{"compound": "In2GaAlSb4", "space_group": "P-4m2", "method": "PBE0", "calculated E_gap [eV]": 1.35}
{"compound": "HfMgCu2S4", "space_group": "P-3m1", "method": "revPBE", "calculated E_gap [eV]": 0.00}
{"compound": "Sn2Cu2Ag2Au3", "space_group": "P3m1", "method": "PBE", "calculated E_gap [eV]": 0.00}
{"compound": "In4GaAlP6", "space_group": "Cm", "method": "HSE06@PBE", "calculated E_gap [eV]": 1.78}
{"compound": "In2PCl", "space_group": "R3m", "method": "rev-vdW-DF2", "calculated E_gap [eV]": 1.15}
{"compound": "Sn2S3Se", "space_group": "P3m1", "method": "PBE0@PBE", "calculated E_gap [eV]": 1.98}
{"compound": "ordered InP0.5Sb0.5", "space_group": "P3m1", "method": "AM05", "calculated E_gap [eV]": 0.00}
{"compound": "TiZnPbO4", "space_group": "I4mm", "method": "LDA+U", "calculated E_gap [eV]": 0.23}